With RPBE, we obtain for a Ga dangling bond back-bonded to three N atoms near the interface of SiO2 on the polar faces of Al0.25Ga0.75N (0.6 Å into the Al0.25Ga0.75N from interface 1, the metal face, (0001), of Al0.25Ga0.75N against SiO2, total charge 0, reaction: Ga• + HCl → Ga-Cl + H) (remark: one path at one site in one model; the released atom ends up bonded, not free; an end point may not be fully relaxed; may include a change elsewhere in the stack; more than one step, with one saddle converged; not checked against measurements) a transition-state energy, E_TS, with the bare neutral dangling bond and HCl in the gas phase as the energy zero of 1.87 eV. With LC-ωPBE, we obtain for a Si dangling bond (backed by two O and one Si) near the interface of SiO2 on Si(001) (model 2) (0.9 Å into the amorphous SiO2 from interface 1, total charge 0, reaction: Si• + HCl → Si-Cl + H) (remark: one path at one site in one model; a route with other bond changes is lower; not checked against measurements) a transition-state energy, E_TS, with the bare neutral dangling bond and HCl in the gas phase as the energy zero of 0.96 eV. Calculations on a near-interface Si dangling bond with three C neighbours in SiO2 on the polar 4H-SiC surfaces (0.8 Å into the 4H-SiC from interface 1, the Si face, (0001), of 4H-SiC against SiO2, total charge 0, reaction: Si• + HCl → Si-Cl + H) with hybrid DFT (HSE06) (remark: one path at one site in one model; the released atom ends up bonded, not free; an end point may not be fully relaxed; not checked against measurements) yield a transition-state energy, E_TS, with the bare neutral dangling bond and HCl in the gas phase as the energy zero of 2.27 eV, a FS energy referenced to the separated reactants, neutral dangling bond and gas-phase HCl of -0.15 eV and a reaction energy for infinitely separated reactants and products of 1.70 eV. With r²SCAN+rVV10, we obtain for a Si dangling bond (backed by two Ge and one Si) near the interface of HfO2/SiO2 on Si0.75Ge0.25(001) strained to Si (0.6 Å into the Si0.75Ge0.25 from interface 4, the lower (001) face of Si0.75Ge0.25 against SiO2, total charge 0, reaction: Si• + HCl → Si-Cl + H) (remark: one path at one site in one model; a route with other bond changes is lower; the released atom ends up bonded, not free; not checked against measurements) a transition-state energy, E_TS, with the bare neutral dangling bond and HCl in the gas phase as the energy zero of 1.19 eV.